## NiPd3Fe4 (space group C2/m)
r2SCAN+rVV10 results
magnetic moment: 1.73 μB per atom

## Zr5Te4 (space group I4/m)
OFR2 results
DOS near EF (about ±0.4 eV): 0.679 states/eV per atom

## BGe11N16 (space group P1)
HSE06 results
remark: doubtful: a hybrid seldom loses a moment, so this one has probably kept a false state from its start
calculated widest gap in the density of states around EF: 3.098 eV
calculated energy of the lowest unoccupied state relative to the highest occupied state: 0.000 eV
largest local magnetic moment (spin contribution): 0.217 Bohr magnetons

## (100) AuNb8 surface (space group I4/mmm), 14.5 Å film
r²SCAN results
⟨dNN⟩: 2.786 Å
geometric slab thickness excluding atomic radii: 13.04 Å
minimum nearest-neighbour distance: 2.628 Å

## Hf4TiSSe9, neutral Hf vacancy (site 1 of 4) in a sheet, 30-atom cell
HISS results
remark: doubtful: the moment doesn't fit the electron count, so bands are partly filled on this k-mesh
calculated widest gap in the density of states around EF: 0.830 eV
calculated energy of the lowest unoccupied state relative to the highest occupied state: 0.000 eV
net μ_spin per cell: 1 Bohr magnetons
largest local magnetic moment (spin contribution): 0.586 Bohr magnetons

## Al5InAs4Sb2 (space group P3m1), Hg substituting for Al (Hg(Al)) (site 4 of 5), 1 in 20
vdW-DF2 results
substitution energy: 1.77 eV

## HfCo2Si2 (space group I4/mmm)
HISS results
DOS near EF (about ±0.4 eV): 0.260 states/eV per atom

## Ga5NAs4 (space group Imm2), neutral vacancy on the As sublattice (V(As)) (site 2 of 2), 30-atom cell
HSE06 results
DOS near EF (about ±0.4 eV): 0.099 states/eV per atom